Calculated properties

| formula | space group | theory | valence-band separation Ev1 − Ev2 within the VBM spin channel [eV] |
|---|---|---|---|
| tetragonal Cs2ReBr5F | I4mm, No. 107 | r²SCAN+rVV10 | 0.07 |